DFT results

At the r2SCAN+rVV10 level, Ba3Pt2Bi7 [P2/m] shows a G of 15 GPa and a modulus of elasticity of 40 GPa.

At the r²SCAN level, triclinic Al3GaTe6 [P1] shows a G of 18 GPa and a modulus of elasticity of 43 GPa.

According to r²SCAN, wurtz-stannite Ag2CdS4Si has a G of 16 GPa and a modulus of elasticity of 45 GPa.

According to r2SCAN+U, triclinic O6TaV2 [P1] has a G of 76 GPa and a modulus of elasticity of 195 GPa.

According to LDA, Ti7CdC6H2 [R-3m] has a G of 116 GPa and a modulus of elasticity of 287 GPa.

According to r²SCAN, Zr11N12 [P-3m1] has a G of 127 GPa and a modulus of elasticity of 325 GPa.

At the r²SCAN level, hexagonal Ni2SiZr [P63/mmc] shows a G of 96 GPa and a modulus of elasticity of 245 GPa.

At the r²SCAN level, willemite (O4SiZn2) shows a G of 36 GPa and a modulus of elasticity of 99 GPa.

According to r2SCAN+rVV10, orthorhombic As2Ga12P9Sb [I222] has a G of 54 GPa and a modulus of elasticity of 132 GPa.

At the r²SCAN level, tetragonal Hf5Hg3Re3 [I4mm] shows a G of 63 GPa and a modulus of elasticity of 165 GPa.

According to r2SCAN+rVV10, monoclinic B4C4Li2Mg [C2/m] has a G of 122 GPa and a modulus of elasticity of 293 GPa.

According to r²SCAN, orthorhombic Cu2GeSiTi2 [Pmn21] has a G of 74 GPa and a modulus of elasticity of 192 GPa.

According to r²SCAN, hexagonal BaBiLiSeSr [P63mc] has a G of 25 GPa and a modulus of elasticity of 60 GPa.

According to r²SCAN, trigonal AgGaO5Y2 [P31m] has a G of 38 GPa and a modulus of elasticity of 104 GPa.

According to r²SCAN, orthorhombic La2N5Th2Ti [Immm] has a G of 86 GPa and a modulus of elasticity of 217 GPa.

At the r²SCAN level, orthorhombic Ga3Hg5La2 [Cmmm] shows a G of 11 GPa and a modulus of elasticity of 30 GPa.

At the r2SCAN+rVV10 level, tetragonal Al2Se4Zn [I-4] shows a G of 28 GPa and a modulus of elasticity of 71 GPa.

At the r2SCAN+rVV10 level, tetragonal CdLi2Te4Ti [I-42m] shows a G of 8 GPa and a modulus of elasticity of 21 GPa.

At the r²SCAN level, KNaO [P4/nmm] shows a G of 19 GPa and a modulus of elasticity of 50 GPa.

According to r2SCAN+rVV10, Sc4SbAs3 [Pm-3m] has a G of 56 GPa and a modulus of elasticity of 137 GPa.

At the r²SCAN level, orthorhombic CrGaMgO4 [Imma] shows a G of 82 GPa and a modulus of elasticity of 213 GPa.

At the r²SCAN level, trigonal Cu6FeNi8 [P-3m1] shows a G of 80 GPa and a modulus of elasticity of 210 GPa.

According to r²SCAN, monoclinic Ag2Al2AuGa4Li3O12 [C2/m] has a G of 68 GPa and a modulus of elasticity of 178 GPa.

According to r²SCAN, K2Dy2Cu4Sc2S9 [C2/m] has a G of 39 GPa and a modulus of elasticity of 97 GPa.

At the r²SCAN level, monoclinic AlCsO10Th2Ti2 [P21/c] shows a G of 55 GPa and a modulus of elasticity of 138 GPa.

According to r²SCAN, tetragonal Al2Ir3Zn2 [I4/mmm] has a G of 115 GPa and a modulus of elasticity of 292 GPa.

At the r2SCAN+rVV10 level, monoclinic As4Be2GeSi [Pc] shows a G of 61 GPa and a modulus of elasticity of 147 GPa.

At the r2SCAN+rVV10 level, monoclinic H5N8O2Re3W2 [Cm] shows a G of 61 GPa and a modulus of elasticity of 161 GPa.

According to r²SCAN, hexagonal Be3Ru [P63/mmc] has a G of 48 GPa and a modulus of elasticity of 132 GPa.

At the r²SCAN level, orthorhombic IrOY3 [Cmcm] shows a G of 41 GPa and a modulus of elasticity of 108 GPa.

At the r2SCAN+rVV10 level, orthorhombic O2Rb2Zn [Ibam] shows a G of 13 GPa and a modulus of elasticity of 36 GPa.

At the r²SCAN level, orthorhombic BaSSe2Si [Pnma] shows a G of 21 GPa and a modulus of elasticity of 53 GPa.